Calculated properties

When Hf substituting for Na in NaPd3O4 (Pm-3n) (1 in 4) is calculated with r²SCAN, the density of electronic states g(E) within roughly 0.4 eV on either side of the Fermi level is 0.201 states/eV per atom.
When AlInO3 (R32) is calculated with MACE-MPA-0 (machine-learned potential), the G_Hill is 86.36 GPa, the Hill-averaged Young's modulus is 224.4 GPa, the elastic modulus C11 is 331.6 GPa, the elastic modulus C12 is 156.4 GPa, the elastic modulus C13 is 109.3 GPa and the elastic modulus C33 is 277.4 GPa.
We ran HSE06@PBE on a freestanding sheet of ordered Sn0.5Ge0.5SSe (C2/m) (layer count 1) and found that its E_vac − E_VBM is 6.29 eV.
We ran r²SCAN on Te substituting for I (4-fold site) in CsI3 (Pnma) (1 in 24) and found that its total spin moment ms of the cell is 1 Bohr magnetons and its largest local magnetic moment (spin contribution) is 0.251 Bohr magnetons.